Calculated properties

| Crystal | Symmetry | Case | Functional | Remark | Formation energy ΔE_f with the Fermi level at the center of the bandgap [eV] |
|---|---|---|---|---|---|
| ordered Bi2Se0.5S2.5 | No. 12 | Se monovacancy (V_Se), defect formation energy minimized over growth conditions | r²SCAN+rVV10 with HSE06 band edges | further charges may be stable | 0.65 |